compound, symmetry, system, theory, remark, surface energy σ [J m-2]
Ag7Cu3(010), No. 38, 6.0 Å film, r²SCAN, -, 1.12
Sc3GeN(100), No. 127, 9.1 Å film, PBEsol, -, 1.54
Pb3TeO4I2(010), No. 38, 5.7 Å film, r²SCAN+rVV10, -, 0.56
HfTaC2(100), No. 129, 8.0 Å film, LDA, doubtful: it includes the strain energy of another functional's geometry, 3.93